DFT results

Fe20Ga3B6 (Fm-3m) / DFT-r2SCAN / highest magnetic moment on any atom 2.66 μ_B / magnetization 1.86 T / absolute value of the spin polarization at EF 23 % / min(E_non-FM) − EFM 154 meV per magnetic atom
Gd2H2KS2 (#139) / DFT-r2SCAN (remark: the magnetic order is undecided) / highest magnetic moment on any atom 7.00 μ_B / magnetization 0.00 T / absolute value of the spin polarization at EF 0.00 % / min(E_non-FM) − EFM -1 meV per magnetic atom
Fe2O3 (iron(III) oxide) (#44) / DFT-HSE06 / highest magnetic moment on any atom 3.65 μ_B / magnetization 0.00 T / min(E_non-FM) − EFM -346 meV per magnetic atom; vs expt.: Fe2O3 (maghemite): saturation magnetisation = 0.478 T (300 K); Fe2O3 (α, R-3c): ordered moment = 4.9 μB (for Fe, 4.2 K)
CrAsO4 (I41md) / DFT-HSE06 / highest magnetic moment on any atom 2.38 μ_B / magnetization 0.00 T / min(E_non-FM) − EFM -12 meV per magnetic atom
Ga4MnRu3 (#229) / DFT-r2SCAN / highest magnetic moment on any atom 3.57 μ_B / min(E_non-FM) − EFM -235 meV per magnetic atom
HfNi4Pt (#216) / DFT-r2SCAN / highest magnetic moment on any atom 0.36 μ_B / magnetization 0.20 T / absolute value of the spin polarization at EF 44 % / min(E_non-FM) − EFM 8 meV per magnetic atom
P2SSeSi2Ti (#62) / DFT-r2SCAN / highest magnetic moment on any atom 0.28 μ_B / magnetization 0.00 T / absolute value of the spin polarization at EF 0.00 % / min(E_non-FM) − EFM -18 meV per magnetic atom
NaNiO4V (#74) / DFT-r2SCAN / highest magnetic moment on any atom 1.63 μ_B / magnetization 0.00 T / min(E_non-FM) − EFM -3 meV per magnetic atom
Ba5Ta4O14 (Cmmm) / DFT-r2SCAN (remark: the magnetic order is undecided) / highest magnetic moment on any atom 0.07 μ_B / magnetization 0.02 T / absolute value of the spin polarization at EF 6 % / min(E_non-FM) − EFM 3 meV per magnetic atom
ZnFe2(SeO4)4 (P-1) / r²SCAN+U (remark: the magnetic order is undecided) / highest magnetic moment on any atom 4.04 μ_B / magnetization 0.00 T / min(E_non-FM) − EFM -1 meV per magnetic atom
Mn2FeVN4 (P4/mmm) / DFT-r2SCAN / highest magnetic moment on any atom 3.27 μ_B / magnetization 0.31 T / absolute value of the spin polarization at EF 43 % / min(E_non-FM) − EFM -100 meV per magnetic atom
MnO3Ta (#148) / DFT-r2SCAN / highest magnetic moment on any atom 3.99 μ_B / magnetization 0.80 T / absolute value of the spin polarization at EF 100 % / min(E_non-FM) − EFM 44 meV per magnetic atom
GeIrTi (#216) / DFT-r2SCAN / highest magnetic moment on any atom 0.50 μ_B / magnetization 0.20 T / absolute value of the spin polarization at EF 44 % / min(E_non-FM) − EFM 16 meV per magnetic atom
V3O7 (trivanadium heptoxide) (#14) / r²SCAN+D4 (remark: the magnetic order is undecided) / highest magnetic moment on any atom 0.52 μ_B / magnetization 0.08 T / min(E_non-FM) − EFM 0.0 meV per magnetic atom
Ba2OSi2Ti2 (#139) / DFT-r2SCAN / highest magnetic moment on any atom 0.25 μ_B / magnetization 0.03 T / absolute value of the spin polarization at EF 38 % / min(E_non-FM) − EFM 10 meV per magnetic atom
Nb4S8Y (#194) / DFT-r2SCAN (remark: the magnetic order is undecided) / highest magnetic moment on any atom 0.08 μ_B / magnetization 0.02 T / absolute value of the spin polarization at EF 22 % / min(E_non-FM) − EFM 1 meV per magnetic atom
Be8Hg30Se40SnTc (#1) / r²SCAN+rVV10 (remark: the magnetic order is undecided) / highest magnetic moment on any atom 3.29 μ_B / magnetization 0.03 T / min(E_non-FM) − EFM 0.0 meV per magnetic atom
Ni8CrGe8Te7O48 (P312) / r²SCAN+U / highest magnetic moment on any atom 1.75 μ_B / magnetization 0.00 T / min(E_non-FM) − EFM -5 meV per magnetic atom
Mn2Ge (P63/mmc) / DFT-r2SCAN / highest magnetic moment on any atom 3.69 μ_B / magnetization 0.00 T / absolute value of the spin polarization at EF 0.00 % / min(E_non-FM) − EFM -58 meV per magnetic atom
Mg24Zn4CrV3O32 (I4/mmm) / r²SCAN+U (remark: the magnetic order is undecided) / highest magnetic moment on any atom 3.14 μ_B / magnetization 0.02 T / min(E_non-FM) − EFM -53 meV per magnetic atom
AgNb3 (#223) / DFT-r2SCAN (remark: the magnetic order is undecided) / highest magnetic moment on any atom 0.14 μ_B / magnetization 0.12 T / absolute value of the spin polarization at EF 11 % / min(E_non-FM) − EFM 3 meV per magnetic atom
Cu3LaO12Ti4 (#204) / DFT-r2SCAN (remark: the magnetic order is undecided) / highest magnetic moment on any atom 0.50 μ_B / magnetization 0.11 T / absolute value of the spin polarization at EF 100 % / min(E_non-FM) − EFM 2 meV per magnetic atom
Li2MnSiO4 (lithium manganese orthosilicate) (#31) / r²SCAN+U / highest magnetic moment on any atom 4.08 μ_B / magnetization 0.00 T / min(E_non-FM) − EFM -5 meV per magnetic atom
Cl28Tl4UY7 (#1) / r²SCAN+rVV10 (remark: the magnetic order is undecided) / highest magnetic moment on any atom 2.68 μ_B / magnetization 0.03 T / min(E_non-FM) − EFM 0.0 meV per magnetic atom